Calculated properties

BCMg (P-6m2, hexagonal), (11-20) surface, thickness t = 8.5 Å by PW91 -> density of states within about 0.2 eV of the Fermi level 0.248 states/eV per atom